Computed values

* WBSe3 [R3m]: the study of doping limits (r2SCAN+rVV10, against HSE06's band edges) CBM energy minus n-type Fermi-level pinning energy -0.60 eV
* wittichenite (BiCu3S3): the study of doping limits (r2SCAN, against HSE06's band edges) CBM energy minus n-type Fermi-level pinning energy 0.82 eV